Task: estimate the DFT-r2SCAN result for an O atom (bonded to 3 In and 1 Zn; 3.99 Å from the defect) at interstitial H (charge -1; as H on metal; nearest metals In at 1.8 Å, In at 1.9 Å, Zn at 2.9 Å, In at 3.0 Å and Zn at 3.4 Å) in non-crystalline In-Zn oxide of metal composition In:Zn = 2:1 (remark: not checked against measurements; a learned potential made the glass; usually not the lowest form at this charge; without the cell's charged background, about 0.2 eV higher per unit of positive charge; with the core hole its sign may differ).
Answer: initial-state O 1s binding energy relative to the average for oxygen in the defect-free film 0.28 eV and O 1s binding energy shift in the initial-state approximation, relative to the same atom without the defect -0.02 eV

Q: What does binary-encounter-Bethe (BEB) theory on Hartree-Fock orbitals with an ωB97M-V threshold give for gaseous Ta(OEt)2 (name: diethoxotantalum) (remark: not checked against measurements; Hartree-Fock's electronic state may differ from DFT's; a ground state's spin is unsure)?
A: The peak total electron-impact ionisation cross-section is 18.8 Å² and the energy of the electron-impact ionisation cross-section maximum is 75 eV.

Q: What does ωB97M-V//ωB97X-D3(BJ) give for Ge(OH)4⁻(g) → Ge(OH)3⁻(g) + OH(g) (remark: not checked against measurements)?
A: The ΔE of dissociation at 0 K is 1.88 eV.

Q: What does transition-state theory with Eckart tunneling on PW6B95-D3(BJ)//ωB97X-D3(BJ) give for the gas-phase reaction MoF6 + Si(OH)(NH2)3 → Mo(OSi(NH2)3)F5 + HF (second reactant: a molecular model of a silanol on nitride; surface modeled: silicon nitride) (remark: not checked against measurements)?
A: The log10 of the bimolecular rate constant in cm³/(molecule·s) at 100 °C (high-pressure limit) is -20.3, the log10 of the bimolecular rate constant in cm³/(molecule·s) at 200 °C (high-pressure limit) is -19.3, the log10 of the bimolecular rate constant in cm³/(molecule·s) at 300 °C (high-pressure limit) is -18.6 and the log10 of the bimolecular rate constant in cm³/(molecule·s) at 400 °C (high-pressure limit) is -18.1.

Task: estimate the transition-state theory on r²SCAN+rVV10 result for the reaction HfCl4 → HfCl3* + Cl* at a full inhibitor layer of aniline (bound by aniline → C6H6N* + ½ H2; 2.6 per nm²), less one molecule per cell, on bare Mo(110) surface (1.54 nm² supercell, gas pressure 10 Pa) (remark: not checked against measurements; with estimated vibrations).
Answer: Arrhenius activation energy at 250 °C, relative to the adsorbed state 0.29 eV, log10 of the prefactor of the reaction from the adsorbed state in s⁻¹ at 250 °C 13.1, log10 k_fwd (k_fwd in s⁻¹, adsorbed reactant) at 250 °C 10.3, decadic logarithm of the reverse reaction rate constant, k in s⁻¹, at 250 °C 9.1 and log10 of the gross forward rate per site in s⁻¹ at 250 °C, not corrected for the reverse reaction 4.1

Q: What does r²SCAN+rVV10//rev-vdW-DF2 give for Ru(cymene) adsorbed on Ru(10-11) (cymene: p-cymene) (remark: the same calculation in rev-vdW-DF2 missed its lab check)?
A: The E_f [reference phases: Ru(s), CH4(g), H2(g)] is 7.59 eV.

Task: estimate the HSE06 on r²SCAN geometries (VASP) result for a substitutional antimony atom occupying the silicon site at the (0001) stacking fault of type I3 (T2) in Si (silicon) (P63/mmc) (defect charge of +1) (remark: not checked against measurements).
Answer: segregation energy at the site closest to the fault plane (negative = bound) -0.007 eV

Task: estimate the PBEsol on r²SCAN geometries result for 1/6[-1-12](111) slip in ZrC (zirconium carbide) (Fm-3m) (remark: not checked against measurements; the energy rises all the way to the end).
Answer: unstable SFE with out-of-plane relaxation only 2788 mJ/m²

Task: estimate the r²SCAN+rVV10 result for a free-standing (110) film of 8 cation layers cut from polar orthorhombic (Pca21) ZrO2 (polar axis c, at -3% biaxial strain, bare) (remark: the same calculation in HSE06 missed its lab check; it may have no barrier to the lower form; only metastable; the k-mesh can miss a band edge).
Answer: ionization energy from the bulk VBM at the surface with the higher vacuum level 6.98 eV and depth of the bulk valence band maximum below the lower of the two surface vacuum levels 6.11 eV

Q: What does rev-vdW-DF2 give for substitutional Cu at the Si site 3.8 Å below the Co/Si-terminated CoSi2(110) surface?
A: The Cu height above the topmost atoms of the clean surface is -3.78 Å, the Δr(Cu) relative to the lattice site is 0.02 Å, the Cu–Co nearest-neighbour distance is 2.37 Å, the Cu–Si nearest-neighbour distance is 2.62 Å, the net charge on copper (Bader partitioning) is 0.06 e and the largest shift in a host atom's position is 0.10 Å.

Task: estimate the DFT-r2SCAN result for wurtzite AlN with Lu on 8.33% of the cation sites ((0001) film at -3% biaxial strain, one quasi-random Al44Lu4N48 cell, single domain) (remark: not checked against measurements).
Answer: piezoelectric stress coefficient e33 1.04 C/m², piezoelectric stress coefficient e31 -0.74 C/m², piezoelectric stress coefficient e15 -0.52 C/m² and clamped-film piezoelectric coefficient e31,f -1.05 C/m²

Q: What does ωB97M-V/SMD//B3LYP-D4 give for Si–Si bond cleavage in the silicon cluster model SiH3-SiH3 by NH3 in water (3 additional explicit water molecules, 1 M etchant, direct pathway without adduct formation) (remark: this method missed its lab check; the change with temperature is unreliable)?
A: The Gibbs free energy barrier at 80 °C (largest rise from the reactants or any preceding minimum) is 153.6 kJ mol⁻¹ and the log10 of the per-bond transition state theory rate in s⁻¹ at 80 °C in 1 M etchant is -9.9.